Crystal	Space group	Method	Remark	Result
Al2In2NPAs2	Pmm2	r²SCAN	-	density of states within about 0.4 eV of the Fermi level 0.046 states/eV per atom
In3BN4	Imm2	r²SCAN	-	lattice constant a 3.214 Å; lattice constant b 10.46 Å; lattice constant c 6.389 Å; density 6.358 g/cm³; mean distance to the nearest neighbour 1.880 Å
ordered Sn0.5Si0.5P	I-42d	HSE12s	-	theoretical band gap 0.00 eV
In3BSb4	P4/mmm	GGA-PBEsol	-	volume 25.5 Å³/atom
Co2PtCu4Al3	P3m1	MACE-MPA-0 (machine-learned potential)	-	volume 14.3 Å³/atom
CaFeSb2O6	R3	PBEsol+DMFT	-	theoretical band gap 1.31 eV
Mg3S2Se	R3m	r2SCAN+SOC	-	energy of formation -1.59 eV/atom
Sr3Al3Si2NbO14	P321	GGA-PBEsol	without LO-TO splitting	top optical phonon 977 cm-1